Relaxed structures from a DFT study of these cases:
- atomic B on the Sc-terminated ScSi(010) surface; axes c < a < b, 1.7 B atoms/nm²
- subsurface interstitial B under the Sc-terminated ScSi(010) surface; axes c < a < b, 1.7 B atoms/nm²
- inward diffusion of B at the Sc-terminated ScSi(010) surface; axes c < a < b, 1.7 B atoms/nm²
- outward diffusion of B at the Sc-terminated ScSi(010) surface; axes c < a < b, 1.7 B atoms/nm²
- the transition state for diffusion of B into the Sc-terminated ScSi(010) surface; axes c < a < b, 1.7 B atoms/nm²

They can include metastable forms, forms that only their symmetry keeps from distorting, and reference structures, such as a clean host or a free molecule. Many lattices were held, and may come from another functional. Learned potentials proposed many of the starting structures, and made any amorphous part.

A slab (1 B, 24 Sc and 24 Si atoms), relaxed in rev-vdW-DF2 with the first 16 atoms held:
49
Lattice="7.9506 0 0 -3.9753 7.3165 0 0 0 26.1" pbc="T T F"
Sc 1.988 2.744 5.5
Sc 5.963 2.744 5.5
Sc -1.988 6.402 5.5
Sc 1.988 6.402 5.5
Si 0 0.915 6.062
Si 3.975 0.915 6.062
Si 0 4.573 6.062
Si 3.975 4.573 6.062
Si 0 2.744 7.682
Si 3.975 2.744 7.682
Si 0 6.402 7.682
Si 3.975 6.402 7.682
Sc 1.988 0.915 8.244
Sc 5.963 0.915 8.244
Sc -1.988 4.573 8.244
Sc 1.988 4.573 8.244
Sc -0.002 2.744 10.433
Sc 3.974 2.74 10.433
Sc -0.002 6.4 10.43
Sc 3.973 6.4 10.43
Si 1.99 0.916 10.999
Si 5.957 0.916 10.999
Si -1.986 4.567 10.998
Si 1.982 4.567 10.998
Si 1.986 2.742 12.627
Si 5.961 2.742 12.626
Si -1.987 6.399 12.599
Si 1.983 6.4 12.599
Sc -0.002 0.919 13.153
Sc 3.973 0.902 13.204
Sc -0.002 4.58 13.204
Sc 3.973 4.564 13.153
Sc -1.957 6.398 15.338
Sc 1.951 6.398 15.338
Sc 1.985 2.74 15.402
Sc 5.96 2.739 15.401
Si -0.003 0.986 15.861
Si 3.973 4.492 15.861
Si 3.972 0.918 16.01
Si -0.003 4.562 16.01
Si 3.972 6.397 17.178
Si 3.972 2.693 17.649
Si -0.003 2.786 17.65
Si -0.003 6.398 17.623
Sc 1.802 0.744 18.2
Sc 6.142 0.745 18.2
Sc -2.173 4.734 18.199
Sc 2.166 4.735 18.199
B 3.973 6.4 19.105

A slab (1 B, 24 Sc and 24 Si atoms), relaxed in rev-vdW-DF2 with the first 16 atoms held:
49
Lattice="7.9506 0 0 -3.9753 7.3165 0 0 0 26.1" pbc="T T F"
Sc 1.988 2.744 5.5
Sc 5.963 2.744 5.5
Sc -1.988 6.402 5.5
Sc 1.988 6.402 5.5
Si 0 0.915 6.062
Si 3.975 0.915 6.062
Si 0 4.573 6.062
Si 3.975 4.573 6.062
Si 0 2.744 7.682
Si 3.975 2.744 7.682
Si 0 6.402 7.682
Si 3.975 6.402 7.682
Sc 1.988 0.915 8.244
Sc 5.963 0.915 8.244
Sc -1.988 4.573 8.244
Sc 1.988 4.573 8.244
Sc -0.001 2.744 10.43
Sc 3.974 2.744 10.431
Sc -0.001 6.402 10.435
Sc 3.974 6.403 10.435
Si 1.986 0.912 10.997
Si 5.963 0.912 10.997
Si -1.988 4.575 10.997
Si 1.985 4.576 10.998
Si 1.987 2.744 12.599
Si 5.961 2.744 12.599
Si -1.989 6.402 12.623
Si 1.986 6.402 12.623
Sc -0.002 0.923 13.183
Sc 3.974 0.914 13.182
Sc -0.002 4.566 13.184
Sc 3.974 4.574 13.182
Sc 1.977 2.746 15.342
Sc 5.968 2.746 15.342
Sc -1.991 6.404 15.385
Sc 1.985 6.404 15.385
Si -0.003 0.903 15.957
Si 3.972 0.976 15.958
Si 3.972 4.516 15.958
Si -0.003 4.589 15.958
B 3.972 2.746 17.12
Si -0.003 2.746 17.584
Si -0.003 6.362 17.608
Si 3.972 6.447 17.607
Sc 2.14 1.065 18.075
Sc 5.804 1.065 18.075
Sc -2.147 4.427 18.075
Sc 2.14 4.427 18.075
Si 3.972 2.746 19.215

A slab (1 B, 24 Sc and 24 Si atoms), relaxed in rev-vdW-DF2 with the first 16 atoms held:
49
Lattice="7.9506 0 0 -3.9753 7.3165 0 0 0 26.1" pbc="T T F"
Sc 1.988 2.744 5.5
Sc 5.963 2.744 5.5
Sc -1.988 6.402 5.5
Sc 1.988 6.402 5.5
Si 0 0.915 6.062
Si 3.975 0.915 6.062
Si 0 4.573 6.062
Si 3.975 4.573 6.062
Si 0 2.744 7.682
Si 3.975 2.744 7.682
Si 0 6.402 7.682
Si 3.975 6.402 7.682
Sc 1.988 0.915 8.244
Sc 5.963 0.915 8.244
Sc -1.988 4.573 8.244
Sc 1.988 4.573 8.244
Sc 0.005 2.744 10.443
Sc 3.967 2.744 10.442
Sc -0.009 6.402 10.442
Sc 3.98 6.403 10.442
Si 1.986 0.915 11.008
Si 5.961 0.915 10.992
Si -1.99 4.574 10.968
Si 1.985 4.572 10.968
Si 5.96 2.804 12.585
Si 1.985 6.342 12.585
Si 1.985 2.679 12.673
Si -1.991 6.467 12.672
Sc -0.177 0.915 13.2
Sc 4.147 0.915 13.2
Sc -0.003 4.573 13.195
Sc 3.973 4.573 13.195
B 1.985 0.915 13.816
Sc 1.985 2.691 15.389
Sc 5.96 2.739 15.401
Sc 1.985 6.408 15.401
Sc -1.99 6.455 15.389
Si -0.036 0.915 15.974
Si 4.007 0.915 15.974
Si -0.002 4.574 15.95
Si 3.973 4.573 15.95
Si -0.013 2.741 17.634
Si 3.984 2.741 17.634
Si 0.008 6.405 17.634
Si 3.963 6.405 17.633
Sc 1.985 0.915 18.027
Sc -1.99 4.589 18.016
Sc 1.985 4.557 18.016
Sc 5.961 0.915 18.107

A slab (1 B, 24 Sc and 24 Si atoms), relaxed in rev-vdW-DF2 with the first 16 atoms held:
49
Lattice="7.9506 0 0 -3.9753 7.3165 0 0 0 26.1" pbc="T T F"
Sc 1.988 2.744 5.5
Sc 5.963 2.744 5.5
Sc -1.988 6.402 5.5
Sc 1.988 6.402 5.5
Si 0 0.915 6.062
Si 3.975 0.915 6.062
Si 0 4.573 6.062
Si 3.975 4.573 6.062
Si 0 2.744 7.682
Si 3.975 2.744 7.682
Si 0 6.402 7.682
Si 3.975 6.402 7.682
Sc 1.988 0.915 8.244
Sc 5.963 0.915 8.244
Sc -1.988 4.573 8.244
Sc 1.988 4.573 8.244
Sc -0.003 2.739 10.428
Sc 3.975 2.739 10.428
Sc 0 6.404 10.428
Sc 3.972 6.404 10.428
Si 1.986 0.913 11.012
Si 5.961 0.913 11.019
Si -1.99 4.547 10.978
Si 1.986 4.595 10.979
Si 5.962 2.722 12.632
Si 1.985 2.794 12.56
Si -1.99 6.349 12.56
Si 1.986 6.421 12.632
Sc 0.094 0.913 13.224
Sc 3.878 0.913 13.224
Sc -0.002 4.572 13.184
Sc 3.973 4.571 13.184
B 1.985 0.914 15.271
Sc 1.985 3.087 15.309
Sc -1.99 6.058 15.309
Sc 5.961 2.733 15.398
Sc 1.985 6.412 15.398
Si 0.067 0.914 15.884
Si 3.904 0.914 15.883
Si -0.002 4.572 16.032
Si 3.973 4.572 16.032
Si 0.009 2.752 17.651
Si 3.962 2.752 17.651
Si -0.013 6.393 17.65
Si 3.984 6.392 17.651
Sc 1.986 0.914 17.852
Sc 5.961 0.914 17.961
Sc -1.99 4.547 18.075
Sc 1.985 4.598 18.075

A slab (1 B, 24 Sc and 24 Si atoms), relaxed in rev-vdW-DF2 with the first 16 atoms held:
49
Lattice="7.9506 0 0 -3.9753 7.3165 0 0 0 26.1" pbc="T T F"
Sc 1.988 2.744 5.5
Sc 5.963 2.744 5.5
Sc -1.988 6.402 5.5
Sc 1.988 6.402 5.5
Si 0 0.915 6.062
Si 3.975 0.915 6.062
Si 0 4.573 6.062
Si 3.975 4.573 6.062
Si 0 2.744 7.682
Si 3.975 2.744 7.682
Si 0 6.402 7.682
Si 3.975 6.402 7.682
Sc 1.988 0.915 8.244
Sc 5.963 0.915 8.244
Sc -1.988 4.573 8.244
Sc 1.988 4.573 8.244
Sc -0.002 2.742 10.427
Sc 3.973 2.742 10.396
Sc -0.002 6.392 10.443
Sc 3.973 6.409 10.443
Si 1.994 0.912 11.004
Si 5.953 0.913 11.005
Si -1.997 4.571 11.004
Si 1.993 4.572 11.003
Si 2.021 2.742 12.608
Si 5.928 2.743 12.611
Si -1.989 6.4 12.624
Si 1.986 6.4 12.624
Sc -0.001 0.94 13.168
Sc 3.973 0.911 13.193
Sc -0.001 4.544 13.168
Sc 3.973 4.573 13.193
B -0.005 2.741 14.699
Sc 2.151 2.741 15.381
Sc 5.791 2.741 15.383
Sc -1.991 6.399 15.396
Sc 1.984 6.399 15.396
Si -0.004 0.994 15.87
Si -0.004 4.488 15.87
Si 3.971 0.847 16
Si 3.971 4.635 16.001
Si -0.004 2.74 17.598
Si 3.971 2.74 17.625
Si -0.004 6.406 17.727
Si 3.972 6.391 17.729
Sc 1.957 0.913 18.023
Sc 5.986 0.912 18.023
Sc -1.965 4.568 18.024
Sc 1.957 4.568 18.023

A slab (1 B, 24 Sc and 24 Si atoms), relaxed in rev-vdW-DF2 with the first 16 atoms held:
49
Lattice="7.9506 0 0 -3.9753 7.3165 0 0 0 26.1" pbc="T T F"
Sc 1.988 2.744 5.5
Sc 5.963 2.744 5.5
Sc -1.988 6.402 5.5
Sc 1.988 6.402 5.5
Si 0 0.915 6.062
Si 3.975 0.915 6.062
Si 0 4.573 6.062
Si 3.975 4.573 6.062
Si 0 2.744 7.682
Si 3.975 2.744 7.682
Si 0 6.402 7.682
Si 3.975 6.402 7.682
Sc 1.988 0.915 8.244
Sc 5.963 0.915 8.244
Sc -1.988 4.573 8.244
Sc 1.988 4.573 8.244
Sc -0.002 2.743 10.429
Sc 3.974 2.743 10.429
Sc -0.002 6.401 10.431
Sc 3.974 6.401 10.431
Si 1.986 0.91 11.002
Si 5.961 0.911 10.995
Si -1.99 4.575 11.001
Si 1.986 4.574 10.995
Si 1.986 2.743 12.599
Si 5.961 2.742 12.598
Si -1.99 6.401 12.639
Si 1.986 6.401 12.612
Sc 0.001 0.913 13.171
Sc 3.97 0.913 13.172
Sc -0.005 4.572 13.172
Sc 3.976 4.572 13.172
Sc 1.984 2.737 15.351
Sc 5.96 2.748 15.351
Sc 1.984 6.401 15.369
Sc -1.991 6.401 15.482
Si -0.014 0.908 15.912
Si 3.982 0.908 15.913
Si 0.007 4.577 15.913
Si 3.962 4.577 15.912
Si -0.003 2.742 17.48
Si 3.972 2.742 17.48
Si -0.056 6.401 17.728
Si 4.023 6.4 17.726
Sc 5.959 0.896 17.982
Sc 1.984 4.588 17.982
B -1.992 6.4 17.979
Sc 1.984 1.215 18.186
Sc -1.991 4.269 18.187

A slab (1 B, 24 Sc and 24 Si atoms), relaxed in rev-vdW-DF2 with the first 16 atoms held:
49
Lattice="7.9506 0 0 -3.9753 7.3165 0 0 0 26.1" pbc="T T F"
Sc 1.988 2.744 5.5
Sc 5.963 2.744 5.5
Sc -1.988 6.402 5.5
Sc 1.988 6.402 5.5
Si 0 0.915 6.062
Si 3.975 0.915 6.062
Si 0 4.573 6.062
Si 3.975 4.573 6.062
Si 0 2.744 7.682
Si 3.975 2.744 7.682
Si 0 6.402 7.682
Si 3.975 6.402 7.682
Sc 1.988 0.915 8.244
Sc 5.963 0.915 8.244
Sc -1.988 4.573 8.244
Sc 1.988 4.573 8.244
Sc -0.001 2.754 10.431
Sc 3.974 2.75 10.426
Sc -0.002 6.395 10.426
Sc 3.975 6.391 10.431
Si 1.964 0.914 11.004
Si 5.984 0.914 10.97
Si -1.99 4.582 11.01
Si 1.985 4.563 11.009
Si 5.976 2.75 12.589
Si 1.971 2.752 12.648
Si -2.003 6.394 12.648
Si 2.002 6.395 12.588
Sc 3.967 0.914 13.002
Sc 0.005 0.914 13.208
Sc -0.006 4.578 13.22
Sc 3.969 4.567 13.22
Sc 5.981 2.835 15.327
Sc 2.003 6.314 15.327
Si 4.197 0.919 15.481
Sc 1.984 2.616 15.536
Sc -1.987 6.533 15.537
Si -0.089 0.915 15.977
Si 3.914 4.523 16.031
Si -0.061 4.623 16.033
B 3.274 0.914 17.169
Si -0.193 2.767 17.624
Si 3.781 6.378 17.62
Sc 5.708 0.914 17.882
Si 3.69 2.763 17.951
Si -0.289 6.383 17.96
Sc -2.185 4.502 18.13
Sc 1.79 4.644 18.13
Sc 1.51 0.912 18.485

A slab (1 B, 24 Sc and 24 Si atoms), relaxed in rev-vdW-DF2 with the first 16 atoms held:
49
Lattice="7.9506 0 0 -3.9753 7.3165 0 0 0 26.1" pbc="T T F"
Sc 1.988 2.744 5.5
Sc 5.963 2.744 5.5
Sc -1.988 6.402 5.5
Sc 1.988 6.402 5.5
Si 0 0.915 6.062
Si 3.975 0.915 6.062
Si 0 4.573 6.062
Si 3.975 4.573 6.062
Si 0 2.744 7.682
Si 3.975 2.744 7.682
Si 0 6.402 7.682
Si 3.975 6.402 7.682
Sc 1.988 0.915 8.244
Sc 5.963 0.915 8.244
Sc -1.988 4.573 8.244
Sc 1.988 4.573 8.244
Sc -0.002 2.742 10.429
Sc 3.973 2.743 10.431
Sc -0.002 6.403 10.431
Sc 3.973 6.404 10.429
Si 1.988 0.915 10.998
Si 5.958 0.915 10.998
Si -1.99 4.573 10.997
Si 1.985 4.573 10.996
Si 1.988 2.744 12.609
Si 5.956 2.744 12.609
Si -1.987 6.402 12.609
Si 1.981 6.401 12.608
Sc -0.003 0.914 13.173
Sc 3.972 0.914 13.201
Sc -0.003 4.566 13.172
Sc 3.972 4.58 13.172
Sc 1.991 2.739 15.372
Sc 5.948 2.739 15.371
Sc -1.984 6.407 15.372
Sc 1.972 6.407 15.372
Si -0.006 0.914 15.911
Si 3.969 4.54 15.906
Si -0.006 4.607 15.906
Si 3.969 0.915 16.02
Si -0.007 2.8 17.512
Si 3.969 6.346 17.513
Si 3.969 2.69 17.823
Si -0.007 6.458 17.831
Sc -1.993 4.574 18.006
Sc 1.981 4.574 18.006
Sc 1.843 0.915 18.062
Sc 6.095 0.915 18.062
B 3.969 0.919 18.893
